(110) Mg2Li3Si5 surface (space group P4/mmm, tetragonal) by r2SCAN => E_surf 0.26 J/m^2